Within PBEsol, a nanosheet of ZrS2 is found to have an E_vac − E_VBM of 6.4 eV.
TiSi2O6 [C222] ((001)-plane biaxial strain: -0.75%) was studied in PBEsol (remark: doubtful), where its effective mass of electrons equals 3.20 m_0.
Cd3ZnTe4 [Cm] ((001)-plane biaxial strain: +3%) was studied in r2SCAN, where its directionally averaged hole effective mass (harmonic mean) equals 0.274 m_0 and its average in-plane stress (tensile positive) equals 1.650 GPa.
Sn2SiGe3 [Cm] was studied in PBEsol, where its density of states N(E) averaged over approximately EF ± 0.4 eV equals 0.127 states/eV per atom.
Ni2Cu2N [P4/mmm] (under uniaxial strain of +1.6% in the [110] direction) was studied in PBEsol, where its mean ε_trans equals -0.565 %.
Nb3Co3Ge2Si [P-62m] was studied in PBE, where its DOS at EF equals 0.630 states/eV per atom and its spin polarisation near the Fermi level equals 16.94 %.
Within r2SCAN, KCdF3 [Pm-3m] (at the lattice parameters of KZnF3) is found to have a bulk elastic modulus of 192 GPa.
Within PET-OMAD-S (machine-learned potential), Ru4SnSi3 [R3] (remark: without LO-TO splitting) is found to have a top zone-centre optical mode of 406 cm⁻¹.
Within PBEsol, In2AlAs3 [Imm2] is found to have a volume per atom of 26 Å^3/atom.
Within HSE06@PBE, Ga2Al2GeO8 [C2/m] ([010] axis strained by +1%, remaining dimensions unchanged) is found to have a calculated minimum direct band gap of 4.814 eV.
FeCoPdNi [P4mm] was studied in r2SCAN, where its calculated energy band gap equals 0.0 eV.
KZnLuH6 [P3m1] was studied in PBE+D4, where its calculated minimum direct band gap equals 1.550 eV.
Bi3AlO6 [R3] ((0001)-plane biaxial strain: -3%) was studied in PET-OMAD-S+D3(BJ) (machine-learned potential), where its volume per atom equals 13 Å^3/atom.
Al2PAs [P-4m2] (+4.5% shear strain between [001] and [110]) was studied in HSE06, where its calculated minimum direct band gap equals 2.084 eV.
Within optB86b-vdW, Pd2Ge [P63/mmc] (at 6 GPa) is found to have a density of states N(E) averaged over approximately EF ± 0.2 eV of 0.498 states/eV per atom.
CrTaC2 [R-3m] (no spin) was studied in r2SCAN, where its energy relative to the FM-initialized state equals 688.2 meV per Cr atom.
A sheet of GeSe2 (+0.8% biaxial strain in its plane) was studied in PBE, where its calculated energy band gap equals 0.0 eV.
Mn3Ni3SbP2 [P-6] was studied in PBEsol, where its magnetization M equals 0.8 μB/atom.
Within r2SCAN, a nanosheet of VSe2 (remark: doubtful) is found to have a density of states N(E) averaged over approximately EF ± 0.2 eV of 0.426 states/eV per atom, a spin polarisation near the Fermi level of 81.98 % and a maximum local spin moment of 1.344 μB.
CoI2 [C2/m] was studied in r2SCAN+rVV10 (remark: doubtful: the cell's symmetry or starting geometry may have kept it from a lower structure), where its magnetization M equals 0.0 μB/atom.
AlGaAs2 [P-4m2] ((001)-plane biaxial strain: -0.8%) was studied in HSE06@PBE, where its calculated minimum direct band gap equals 1.949 eV.
Na2InGa [F-43m] was studied in SevenNet-l3i5 (machine-learned potential), where its polycrystalline longitudinal sound velocity equals 2.634 km s⁻¹, its polycrystalline transverse sound velocity equals 1.107 km s⁻¹ and its Debye characteristic temperature from elastic data equals 129.7 K.
Within PBE, Hg4SnGeSe8 [C2] is found to have a lattice constant a of 8.301 angstrom, a b-axis length of 11.85 angstrom, a c lattice constant of 8.304 angstrom, a crystal density of 6.610 g/cc, a mean nearest-neighbour (NN) spacing of 2.562 angstrom and an angle β between the conventional lattice vectors a and c of 90.06 deg.
Within PET-OMat-S (machine-learned potential), Al5NP3As [Imm2] is found to have a Debye characteristic temperature from elastic data of 521.1 K.
A nanosheet of WMoSe4 (both in-plane lattice constants changed by +1%) was studied in GFN1-xTB (tight binding), where its lowest q = 0 optical phonon frequency ν_opt (minus sign if imaginary) equals 86.59 cm⁻¹.
A nanosheet of Bi3SbS6 was studied in HSE06 (remark: doubtful), where its E_vac − E_VBM equals 6.5 eV.
Within r2SCAN, CaPd2Ge2 [I4/mmm] (-1.5% biaxial strain in the (001) plane) is found to have a volume per atom of 19 Å^3/atom.
Within PET-OMat-S (machine-learned potential), Pb3Hf2S7 [I4/mmm] is found to have a lowest q = 0 optical phonon frequency ν_opt (minus sign if imaginary) of -104.5 cm⁻¹.
Within EAM (force field), FePtNi2 [R-3m] ([0001] axis strained by +1%, remaining dimensions unchanged) is found to have an elastic strain energy of 0.980 meV per atom and an applied uniaxial stress (σ > 0 for tension) of 2.594 GPa.
Au3Ag3Sn2 [Pm] was studied in PBEsol, where its volume per atom equals 19 Å^3/atom.
Sr2MnSi2O8 [P4bm] was studied in PBE+U, where its lattice constant a equals 8.412 angstrom and its c lattice constant equals 5.082 angstrom.
Within PBEsol, GeHf5N8 [I-4] is found to have a directionally averaged hole effective mass (harmonic mean) of 1.598 m_0.